Computed values

According to r²SCAN, an Y_Si center in beta-Si₃N₄ in P6₃/m (net magnetization 1 μB (q = -2), 0 μB (q = -3), metastable geometry for q = -2) (remark: one charge is never the lowest (negative U); from an extrapolated curve; such barriers missed their lab check, and real ones can be far lower) has a height of the crossing point above the initial-state minimum in the configuration coordinate diagram, hole capture at q = -3 of 1.85 eV.
At the r2SCAN+rVV10 level, thiophene adsorbed on hydroxylated monoclinic HfO2(-111), with 2.3 terminal OH and 2.3 bridging OH per nm² (coverage 0.76 per nm², intact) shows an adsorption-induced deformation energy of the surface of 0.12 eV, an E_def(adsorbate) of 0.02 eV, an interaction energy of the deformed adsorbate and surface of -1.01 eV and a nonlocal correlation contribution to the adsorption energy (dispersion) of -0.39 eV.
At the HSE06 level, Vac_O–Vac_O in O1 Zn1 (net magnetization 1 μB (q = +3), 0 μB (q = +2)) (remark: one charge is never the lowest (negative U); the pair isn't bound at some charges; such energies were too low in their lab check) shows a vertical optical emission energy, conduction band to defect, charge +3 before capture of 1.07 eV and a vertical optical transition energy for hole ionization at q = +3 of 1.48 eV.
At the rev-vdW-DF2 level, acac/Ru(0001) (1.59 nm² cell, acac: acetylacetonate) (remark: a forced packing, past saturation) shows a φ (coverage 5.0 nm⁻²) of 4.15 eV and a mean atoms-in-molecules (Bader) net charge per adsorbate at 5.0 per square nanometre of -0.57 e.
At the RPBE//r2SCAN+rVV10 level, the etch step (*O)3SiCl + HF(g) → (*O)3SiF + HCl(g) (HF replacing Cl) on chlorine-covered α-cristobalite SiO₂(101) at 4.9 Cl atoms/nm² (cell area 1.63 nm²) (remark: not checked against measurements) shows a reactant adsorption energy (negative if bound) of 0.06 eV, an energy of the separated products relative to the separated reactants of -0.58 eV, an adsorbed product complex energy with respect to the isolated reactants of -0.45 eV and an energy required to desorb the volatile reaction product of -0.13 eV.
At the transition-state theory on rev-vdW-DF2//r2SCAN+rVV10 level, the etch step (*Si)2SiF2 + HF(g) → (*Si)SiF3 + *SiH (HF breaking the Si-Si back bond; once the site has reacted with 1 HF) on Si(100)-(2×1) passivated with one H per dimer atom (two per dimer) (1.18 nm² supercell) (remark: r2SCAN+rVV10 missed its lab check on barriers) shows a log10 of the rate of passing over the activation barrier in s⁻¹ per available site, gas reactant at 1 Torr, 25 °C of -15.9, a log10 of the rate of passing over the activation barrier in s⁻¹ per available site, gas reactant at 1 Torr, 250 °C of -7.8, a log10 of the rate of passing over the activation barrier in s⁻¹ per available site, gas reactant at 1 Torr, 600 °C of -3.4, a common logarithm of the elementary-step rate constant in s⁻¹ at 25 °C, referenced to the adsorbed state of -10.1 and a common logarithm of the elementary-step rate constant in s⁻¹ at 250 °C, referenced to the adsorbed state of -0.6.
At the r2SCAN on r2SCAN+rVV10 geometries level, a surface Ga atom (bonded to 3 O, and to O of the adsorbate; 2.0 Å below the adsorbate-free surface's top heavy atom) beside intact adsorbed hexafluoroacetylacetone (enol) on clean amorphous InGaZnO₄ surface (coverage 0.86 × 10¹⁴ cm⁻²) (remark: one small patch, and a learned potential made the glass; at best metastable, as a reacted form is lower; a bond of the surface opens) shows a ground-state QTAIM charge of Ga of 1.87 e and a final-state Bader charge of Ga, including the core-hole charge of 2.25 e.
According to ωB97M-V//r2SCAN+rVV10, the reaction SiHCl3(g) → SiHCl2* + Cl* (dissociative adsorption; SiHCl2 goes to the C atom and Cl to the Si atom) at an atom of a step's edge and a top atom bonded to it (bare Si and bare C) on 4H-SiC(000-1) with single-bilayer steps and hydrogen passivation everywhere but the reaction site (2.62 nm² supercell) (remark: r2SCAN+rVV10 missed its lab check on barriers) has a ΔE‡ (from the adsorbed state) of 0.00 eV, a transition state energy with respect to the isolated reactants of -0.60 eV, a reverse reaction barrier of 3.01 eV and an overall reaction barrier, maximum energy rise from any state to a subsequent state of 0.00 eV.
According to ωB97M-V//PBE0-D3(BJ), the gas-phase reaction GaCl2(NEt2) → GaCl2(NHEt) + C2H4 (remark: not checked against measurements) has a ΔH_298K for the reaction of 75.6 kJ mol⁻¹, a ΔG_rxn at 298 K and 1 bar of 24 kJ mol⁻¹, a ΔG_rxn at 500 K and 1 bar of -12 kJ mol⁻¹ and a ΔG_rxn at 700 K and 1 bar of -48 kJ mol⁻¹.
According to r2SCAN+rVV10, a rearranged form of bare β-Ga2O3(010), after replacing 5.1 O per nm² by 2 Br each (1.37 nm² cell) (remark: a rebuilt layer, which a real surface needn't reach) has a shift of the vacuum level from the unmodified surface, relative to the potential deep in the slab of 0.07 eV.
According to r2SCAN-D4//ωB97X-D3(BJ), the gas-phase ligand exchange MoOF4 + SiH(CH3)3 → MoH(O)F3 + SiF(CH3)3 (remark: not checked against measurements; part of the path wasn't followed, so the barrier may be higher) has a ΔH‡(298 K) relative to separated reactants on the singlet surface of 56.6 kJ mol⁻¹.
According to LDA, wurtzite Al₀.₇₅Sc₀.₂₅N with hafnium substituted on 6.25% of cation sites and a compensating cation-vacancy concentration of 2.08% of cation sites ((0001) film, 0% biaxial strain, one Al₃₂Sc₁₂Hf₃N₄₈ SQS) (remark: not checked against measurements) has a cell length a of 3.258 Å and a c-axis length of 4.850 Å.